Computed values

perturbation theory (r2SCAN) gives Te2Se (C2) (temperature: 900, bands: hse06, carriers: electrons, doping: 19) an electronic permittivity, as AMSET was given it of 22.1.

perturbation theory (r2SCAN) gives Be3N2 (R3m) (temperature: 300, bands: hse06, carriers: electrons, doping: 19) an electronic permittivity, as AMSET was given it of 4.5.